K2Se2O7 in C2/c was studied in r2SCAN+rVV10, where its shear modulus equals 15 GPa and its E equals 39 GPa.
Within r2SCAN, the (0001) surface of Al2SiTe in P-3m1 is found to have a γ_surf of 0.03 J/m².
Within r2SCAN, CdSnSbAs in Cc is found to have a calculated density of 5.63 g/cm3, a formation energy ΔEcp relative to the most competing phases of 10 meV atom⁻¹, an atomisation energy per atom of 2.56 eV atom⁻¹ and a DOS at EF of 0.00 per eV per atom.
the La-Rh-Sn compound LaRhSn in P-62m was studied in r2SCAN, where its cell volume per atom equals 23.0 Å3/atom.
Within r2SCAN, La7Ga16MoO36 in Cm is found to have a bulk modulus K of 132 GPa.
Within r2SCAN+rVV10, RhPd5 in P4/mmm is found to have a shear modulus of 75 GPa and an E of 200 GPa.
Within r2SCAN, the (10-10) surface of Hf2GeC in P63/mmc is found to have an electron work function of 3.81 eV.
Within r2SCAN, the (001) face of barium gallium selenide Ba5Ga4Se10 in Fmm2 is found to have a γ_surf of 0.36 J/m².